{"formula": "Mo in place of one Cu atom 1.2 Å below the Cu(110) surface", "xc": "rev-vdW-DF2", "remark": "this method missed its lab check on pure metals", "substitutional energy of Mo at the Cu site (μ_Mo and μ_Cu from the pure solids) [eV]": 1.78, "ΔE_seg (this site minus the equivalent site at 3.7 Å depth) [eV]": 0.05}
{"formula": "Ag-substituted θ-CuAl2(001) (Al-terminated, one Al → Ag, site depth 4.7 Å)", "xc": "RPBE on rescaled rev-vdW-DF2 geometries", "remark": "the same calculation in rev-vdW-DF2 missed its lab check on pure metals", "substitutional energy of Ag at the Al site (μ_Ag and μ_Al from the pure solids) [eV]": 0.41}